First-principles data

| Crystal | Space group | System | Theory | Result |
|---|---|---|---|---|
| Ba<sub>4</sub>NiO<sub>6</sub> | R-3c | temperature: 300 | Boltzmann equation in PET-MAD, on a structure that the potential relaxed and DFT didn't | ratio of coherences' conductivity κ<sub>C</sub> to total lattice thermal conductivity at 300 K (Boltzmann equation, machine-learned force field) 14.40 %; 4-phonon scattering normalised by total scattering for heat-transporting modes at 300 K (phonon Boltzmann equation, MLFF) 6.0 %; κ-weighted median phonon MFP (MLIP, BTE, 300 K) 15.4 nm; a-axis lattice thermal conductivity at 300 K (BTE, machine-learned potential) 2.08 W/mK; b-axis lattice thermal conductivity at 300 K (machine-learned interatomic potential, phonon BTE) 2.08 W/mK; lattice contribution to the c-axis thermal conductivity at 300 K from Boltzmann transport theory with a machine learning potential (MLP) 2.26 W/mK |
| K2Hf4Mo3Si3O24 | C2 | - | r²SCAN, of the electrons alone, at long wavelengths | birefringence δ 0.016; real part of the refractive index 1.760 |